Simulation summary

The nearest metal to an H on metal at an O vacancy holding one H (charge -1; with two electrons trapped on metals) in amorphous InGaZnO4 was studied in LAK ΔSCF on r2SCAN geometries (remark: not checked against measurements; a learned potential made the glass; some sites may ionize in a larger cell; some sites include a lasting rearrangement of the glass; most sites are probably less stable than at charge +1), where its 1-standard-deviation spread of the Zn 2p XPS chemical shift over the 24 sites at which that atom is zinc equals 0.25 eV.
Within r2SCAN ΔSCF, the metal atom (of those within 4 Å) whose 1s level changes most at an O vacancy (charge +2) in a-InZnO (In:Zn = 1:1) (remark: not checked against measurements; a learned potential made the glass; some sites include a lasting rearrangement of the glass) is found to have a 1-standard-deviation spread of the Zn 2p XPS chemical shift over the 17 sites at which that atom is zinc of 0.33 eV.
Within HSE06 ΔSCF on r2SCAN geometries, a metal with a share of the trapped electrons at interstitial H (charge -1; with two electrons trapped on metals) in a-InZnO (In:Zn = 1:5) (remark: not checked against measurements; a learned potential made the glass; most sites may ionize in a larger cell; some sites include a lasting rearrangement of the glass; most sites are probably less stable than at charge +1) is found to have a 1-standard-deviation spread of the Zn 2p XPS chemical shift over the 30 sites at which that atom is zinc of 0.31 eV.
The metal atom (of those within 4 Å) whose 1s level changes most at an O vacancy (charge +2) in amorphous Ga-Zn oxide (Ga:Zn = 1:2) was studied in r2SCAN ΔSCF (remark: not checked against measurements; a learned potential made the glass; most sites include a lasting rearrangement of the glass), where its 1-standard-deviation spread of the Zn 2p XPS chemical shift over the 25 sites at which that atom is zinc equals 0.46 eV.